Calculated properties

O vacancy occupied by a single H atom in amorphous In-Ga-Zn-O (In:Ga:Zn = 1:3:2) by r²SCAN (remark: a learned potential made the glass; not checked against measurements) => σ(Em,min) over sites, metal-bound H → OH, q = +1 0.20 eV, SD over sites of the lowest one-hop barrier, H moving among the metal atoms, q = +1 0.80 eV
Si (silicon), substitutional Tl (TlSi), with the pure elements as reservoirs by r2SCAN with HSE06 band edges (remark: not checked against measurements) => defect formation energy with EF halfway between the VBM and CBM 2.17 eV, favoured charge state with the Fermi energy at the middle of the band gap -1 e
methylated amorphous SiO2 (a model of SiOCH), with 2.8 Si-CH3 and 1.4 OH per nm², reaction C5H9O2* + H2 → tBuCOOH + H* at a full inhibitor layer of pivalic acid (bound by tBuCOOH + OH* → C5H9O2* + H2O; 0.7 per nm²), 1.45 nm² cell by r2SCAN+rVV10 (remark: one patch of a glass that a learned potential made; the slab may have a lower form) => length of the new H-Si bond in the product 1.47 Å
single niobium adatom on suspended monolayer WSe₂ (1H polytype) without defects by HSE06+rVV10 on r2SCAN+rVV10 geometries (remark: not checked against measurements; assumes that the spin changes freely; a lower state that displaces an atom of the sheet isn't counted) => barrier to cross the sheet from its most stable binding site 1.74 eV
intermediate in the aqueous cleavage of the Si-H bond of Si(GeH3)3-H (a cluster model of SiGe) by HF2⁻, 3 further explicit waters, etchant at 1 mol/L, associative path; at this point: adduct by B3LYP-D4/C-PCM => Si(central)–H(leaving) bond length 1.490 Å, d(Si–F) of the new bond 1.867 Å, ∠(new bond, bond to LG) 87 °
bond scission of adsorbed C₂H₅ that gives CH₃* and CH₂* on the Si-terminated (110) surface of Mo₃Si by harmonic transition-state theory on optB88-vdW//rev-vdW-DF2 (remark: the same calculation in rev-vdW-DF2 missed its lab check on barriers) => lg(k_fwd/s⁻¹) at 200 °C -8.1, lg(k_fwd/s⁻¹) at 300 °C -4.6, lg(k_fwd/s⁻¹) at 400 °C -2.1, log10 of the reverse rate constant in s⁻¹ at 300 °C, per site at unit coverages -3.0
Cu self-diffusion along the coincidence interface of Cu(111) with Mo(110), matched at 10:8 surface cells, rotated by 5.3°, Mo strained by 0.3% and -1.7% by RPBE (remark: the same calculation in r2SCAN missed its lab check; an idealized interface) => Cu vacancy formation energy 0.91 eV, Cu self-interstitial formation energy 1.96 eV
monoclinic InGaZnO₄ (IGZO) (P2/m, No. 10), gallium–oxygen divacancy (VGa–VO), with its cations ordered, on the O site with 2 Ga + 2 Zn neighbours at a mean 1.99 Å, net spin 2 μB at charge +1 and 1 μB at charge 0 by HISS (remark: one charge is never the lowest (negative U); such values missed their lab check) => E(q = +1, Req of q = 0) − E(q = +1, Req of q = +1) 1.21 eV, mean number of phonons emitted (Huang–Rhys factor) on relaxing in charge state +1 from the charge 0 geometry 41, effective mode energy in charge state +1, one-dimensional +1/0 configuration coordinate 25 meV, E(q = 0, Req of q = +1) − E(q = 0, Req of q = 0) 1.43 eV, mean number of phonons emitted (Huang–Rhys factor) on relaxing in charge state 0 from the charge +1 geometry 44, effective mode energy in charge state 0, one-dimensional +1/0 configuration coordinate 29 meV